| Formula | Method | Remark | Specific heat capacity in the harmonic approximation at 500 K [J g⁻¹ K⁻¹] | Specific heat capacity in the harmonic approximation at 600 K [J g⁻¹ K⁻¹] |
|---|---|---|---|---|
| Sb45S31Ge18Se6 glass | r2SCAN+rVV10 | a learned potential made the glass | 0.295 | 0.297 |
| amorphous Sr40Al30Si30 oxide | r2SCAN+rVV10 | a learned potential made the glass | 0.693 | 0.725 |